Calculated properties

1. CuNi4Se5 (space group R3m): r²SCAN+rVV10 largest atomic moment 1.14 μB, magnetisation 0.02 T, size of the spin polarisation at Fermi level 19 %
2. Cu3FeIn2Te6 (space group P-4m2): r²SCAN+rVV10 largest atomic moment 3.42 μB, magnetisation 0.00 T, lead of parallel spins over the best other order -301 meV per magnetic atom
3. BaV3Rh5 (space group C2/m): r2SCAN meta-GGA largest atomic moment 1.19 μB, magnetisation 0.00 T, size of the spin polarisation at Fermi level 0.00 %
4. Fe3GaO6 (space group R3): HSE06 hybrid DFT largest atomic moment 3.97 μB, magnetisation 0.58 T, lead of parallel spins over the best other order -160 meV per magnetic atom
5. Y2Ti3Ni (space group R-3m): r2SCAN meta-GGA (remark: the magnetic order is undecided) largest atomic moment 0.36 μB, magnetisation 0.19 T, size of the spin polarisation at Fermi level 7 %, lead of parallel spins over the best other order -3 meV per magnetic atom
6. La2VN3 (space group Immm): r2SCAN meta-GGA largest atomic moment 0.44 μB, magnetisation 0.00 T, size of the spin polarisation at Fermi level 0.00 %, lead of parallel spins over the best other order -28 meV per magnetic atom
7. Na2SnRuO6 (space group P2_1/c): r2SCAN meta-GGA largest atomic moment 1.09 μB, magnetisation 0.21 T, lead of parallel spins over the best other order 34 meV per magnetic atom
8. Ba4Mn2TaSbO11F (space group I4_1md): r2SCAN meta-GGA largest atomic moment 3.98 μB, magnetisation 0.00 T, lead of parallel spins over the best other order -8 meV per magnetic atom
9. GeIr2O7 (space group P2_1/c): r²SCAN+rVV10 largest atomic moment 0.28 μB, lead of parallel spins over the best other order -20 meV per magnetic atom
10. beta-Mn3Al9Si: r2SCAN meta-GGA largest atomic moment 1.95 μB, magnetisation 0.33 T, size of the spin polarisation at Fermi level 5 %, lead of parallel spins over the best other order 7.1 meV per magnetic atom
11. CsMn2TeF3 (space group I-4m2): r2SCAN meta-GGA largest atomic moment 4.06 μB, magnetisation 0.00 T, lead of parallel spins over the best other order -62 meV per magnetic atom
12. Mg6Sc5Ti7S24 (space group P-3m1): r2SCAN meta-GGA largest atomic moment 0.82 μB, magnetisation 0.00 T
13. Li2Ru2Ge2B (space group Cmcm): r2SCAN meta-GGA largest atomic moment 0.45 μB, magnetisation 0.00 T, size of the spin polarisation at Fermi level 0.00 %, lead of parallel spins over the best other order -13 meV per magnetic atom
14. Cd3Fe5Ga4S16 (space group P1): r2SCAN meta-GGA (remark: the magnetic order is undecided) largest atomic moment 3.47 μB, magnetisation 0.07 T, lead of parallel spins over the best other order -422 meV per magnetic atom
15. KNiC13NF4 (space group P1): r²SCAN+rVV10 (remark: the magnetic order is undecided) largest atomic moment 1.72 μB, magnetisation 0.10 T, lead of parallel spins over the best other order 0.0 meV per magnetic atom
16. CrN (space group P-6m2): r2SCAN meta-GGA largest atomic moment 1.79 μB, magnetisation 0.00 T, size of the spin polarisation at Fermi level 0.00 %, lead of parallel spins over the best other order -78 meV per magnetic atom; vs expt.: CrN (orthorhombic, Pnma): ordered moment 2.4 μB (for Cr)
17. Mn2RhGe (space group I-4m2): r2SCAN meta-GGA largest atomic moment 3.70 μB, magnetisation 0.00 T, size of the spin polarisation at Fermi level 0.00 %, lead of parallel spins over the best other order -216 meV per magnetic atom
18. ZrTiVO6 (space group Pna2_1): r²SCAN+U (remark: the magnetic order is undecided) largest atomic moment 0.78 μB, magnetisation 0.12 T, lead of parallel spins over the best other order 1 meV per magnetic atom
19. YMgCo2 (space group P2/m): r2SCAN meta-GGA largest atomic moment 1.91 μB, magnetisation 0.51 T, size of the spin polarisation at Fermi level 21 %, lead of parallel spins over the best other order 5 meV per magnetic atom
20. Zn3MnFe8S16 (space group P-42_1c): r2SCAN meta-GGA largest atomic moment 4.04 μB, magnetisation 0.10 T, lead of parallel spins over the best other order -481 meV per magnetic atom
21. Cs12Ba6MnMo11O48 (space group P1): r²SCAN+U (remark: the magnetic order is undecided) largest atomic moment 0.83 μB
22. VMoS4F (space group P1): r²SCAN+rVV10 (remark: the magnetic order is undecided) largest atomic moment 1.77 μB, magnetisation 0.08 T, size of the spin polarisation at Fermi level 48 %, lead of parallel spins over the best other order -67 meV per magnetic atom
23. YCo2Cu3 (space group Cmmm): GGA-PBEsol (remark: the magnetic order is undecided) largest atomic moment 1.08 μB, magnetisation 0.00 T, size of the spin polarisation at Fermi level 0.00 %, lead of parallel spins over the best other order -2 meV per magnetic atom
24. Li5Nb6O18 (space group P1): r2SCAN meta-GGA (remark: the magnetic order is undecided) largest atomic moment 0.71 μB, magnetisation 0.04 T, lead of parallel spins over the best other order 0.0 meV per magnetic atom
25. Ca2Fe2TaN5 (space group Pbam): r2SCAN meta-GGA largest atomic moment 3.11 μB, magnetisation 0.00 T, lead of parallel spins over the best other order -564 meV per magnetic atom
26. AgCo(SeO3)2 (space group P2_1/c): r²SCAN+U largest atomic moment 2.59 μB
27. AlVO3 (space group R-3): r2SCAN meta-GGA (remark: the magnetic order is undecided) largest atomic moment 1.46 μB, magnetisation 0.00 T
28. BaCo4O5 (space group I-4): r2SCAN meta-GGA largest atomic moment 2.31 μB, magnetisation 0.00 T, lead of parallel spins over the best other order -88 meV per magnetic atom
29. NiGe2O5 (space group P-1): r²SCAN+U largest atomic moment 1.69 μB, magnetisation 0.00 T, lead of parallel spins over the best other order -21 meV per magnetic atom
30. FeAl3N4 (space group P3m1): r2SCAN meta-GGA largest atomic moment 3.32 μB, magnetisation 0.00 T, lead of parallel spins over the best other order -564 meV per magnetic atom
31. MnVN (space group P4/nmm): r2SCAN meta-GGA largest atomic moment 2.62 μB, magnetisation 0.00 T, size of the spin polarisation at Fermi level 0.00 %
32. Ni2AlZr2N5 (space group C2/m): r2SCAN meta-GGA largest atomic moment 1.40 μB, magnetisation 0.00 T, lead of parallel spins over the best other order -182 meV per magnetic atom